Computed values

At the r2SCAN shifted to the HSE06 gap level, ErBaCsO3 (Cmcm) shows an index of refraction for a-polarized light (589 nm) of 1.87, a b-axis refractive index at 589 nm of 1.91 and a n (E ∥ c, λ = 589 nm) of 1.87. According to r²SCAN, Ti4Ru5Si (P4/mmm) has a mean atomic volume of 14.0 Å³/atom.